Computed values

DFT-PBE gives Au substituting for Zn (site 4 of 5) in 15R-ZnS (space group R3m) (20% Au) (remark: doubtful) a net spin moment of the cell of 0.155 μB and a largest spin moment on one atom of 0.066 μB.
DFT-PBEsol gives a S dopant on a N site in Si<sub>2</sub>N<sub>2</sub>O (space group Cmc2<sub>1</sub>, No. 36) (1/12 substitution) a net spin moment of the cell of 1 μB and a largest spin moment on one atom of 0.110 μB.
PBE+D3(BJ) predicts that a neutral Cl-site vacancy in CaCl<sub>2</sub> (space group Fm-3m, No. 225) (24-site supercell) (remark: doubtful) has a net spin moment of the cell of 0.000 μB and a largest spin moment on one atom of 0.000 μB.
DFT-PBEsol gives a neutral Mg vacancy (site 1 of 3) in MgZnO2 (space group P3m1) (36-atom cell) (remark: doubtful: the moment doesn't fit the electron count, so bands are partly filled on this k-mesh) a net spin moment of the cell of 1.837 μB and a largest spin moment on one atom of 0.328 μB.
DFT-PBE predicts that the neutral N self-interstitial in GeSi<sub>2</sub>N<sub>4</sub> (space group P2<sub>1</sub>/m, No. 11) (28-site supercell) has a net spin moment of the cell of 1 μB and a largest spin moment on one atom of 0.879 μB.
DFT (LDA) gives a Ba dopant on a Cs site in CsRbNaScF<sub>6</sub> (space group F-43m, No. 216) (1/4 substitution) (remark: doubtful: the k-mesh, or the interpolation on it, may be too coarse) a net spin moment of the cell of 0.926 μB and a largest spin moment on one atom of 0.189 μB.
PBEsol+U gives a neutral Se-site vacancy in MnSe (space group R-3m, No. 166) (28-site supercell) a net spin moment of the cell of 0.000 μB and a largest spin moment on one atom of 4.517 μB.
PBE+D3(BJ) predicts that a neutral Ga-site vacancy in ordered In<sub>0.5</sub>Ga<sub>0.5</sub>S (space group P-6m2, No. 187) (32-site supercell) (remark: doubtful: the moment doesn't fit the electron count, so bands are partly filled on this k-mesh) has a net spin moment of the cell of 0.888 μB and a largest spin moment on one atom of 0.066 μB.